{"formula": "In₆Ag₃Au₃NiCu₂", "sg": "R3", "xc": "GAM", "remark": "doubtful: it includes the strain energy of another functional's geometry", "alloy formation enthalpy from the P3m1 parent compounds NiAuAgIn₂ and CuAuAgIn₂ [meV per atom]": -3.611}